{"formula": "amorphous SiO2 with 4.1 OH/nm²", "case": "reaction O-H* + HfI4 → O-HfI3* + HI at a full inhibitor layer of bis(dimethylamino)dimethylsilane (bound by SiMe2(NMe2)2 + H* → SiC4H12N* + C2H7N; 2.1 per nm²), A = 1.45 nm² per cell", "xc": "rev-vdW-DF2//r2SCAN+rVV10", "remark": "not checked against measurements; one patch of a glass that a learned potential made; the slab has a lower form", "transition-state level, with the zero of energy at the separated reactants [eV]": 0.23, "activation barrier from the adsorbed state [eV]": 0.49, "ETS(inhibited) − ETS(uninhibited), each at its best site [eV]": 0.82, "reaction energy to the adsorbed products, relative to the separated reactants [eV]": 0.13, "ΔE_rxn (separated reactants → separated products) [eV]": -0.29}